hexagonal BCaPdPt₃ (space group P6/mmm), Cu dopant on a Pd site, 1 in 6 by r2SCAN meta-GGA => unit-cell edge length a 5.453 angstrom, unit-cell edge length c 7.504 angstrom, avg. dopant–NN distance (6 neighbors) 2.694 angstrom, relative variation of the volume per atom -0.546 %
tetragonal K₂O₄U (space group I4/mmm), vanadium dopant on a U site, 20% V by LDA+U => total magnetic moment per cell 1 μ_B
monoclinic Ba₂CuIrO₂S₄ (space group C2/m) by DFT (PBEsol) => density 6.158 g cm⁻³, average nearest-neighbour interatomic distance 2.178 angstrom, unit-cell edge length a 7.242 angstrom, lattice parameter b 10.85 angstrom, unit-cell edge length c 5.823 angstrom, lattice angle β of the conventional cell 125.5 °
monoclinic BaF₅Ti (space group C2/c) by r2SCAN meta-GGA => unit-cell edge length a 9.795 angstrom, lattice parameter b 7.103 angstrom, unit-cell edge length c 8.145 angstrom
monoclinic Pd₂V (space group C2/m) by HISS => N(E) within ~0.4 eV of EF 0.602 states/eV per atom
tetragonal SbSeU (space group P4/nmm), (100) surface, 8.2 Å film by DFT (PBEsol) => magnetic moment 0.82 Bohr magnetons per atom
monoclinic GaHK (space group C2/m), Cs dopant on a K site, 1 in 24 by HSE06 hybrid DFT (remark: doubtful: it includes the strain energy of another functional's geometry) => energy of substitution 0.03 eV
ScAlO3 (space group P21/m), (010) surface, 8.1 Å film by DFT (PBEsol) => calculated minimum direct band gap 3.778 eV
hexagonal Ga₄MgSr (space group P6/mmm) by DFT (PBEsol) (remark: without LO-TO splitting) => maximum zone-center phonon frequency (no LO-TO splitting) 211 cm-1
AgCd2GaSe4 (space group I-42m), (100) surface, 15.0 Å film by DFT (PBEsol) => surface energy σ 0.56 J/m^2
tetragonal CdSe₂Sn (space group P4/mmm), (110) surface, 8.7 Å film by r2SCAN meta-GGA (remark: doubtful: it includes the strain energy of another functional's geometry) => surface energy σ 0.28 J/m^2
kagome KSb₅V₃, neutral vanadium vacancy, 27-atom cell by DFT (PBEsol) => N(E) within ~0.4 eV of EF 0.570 states/eV per atom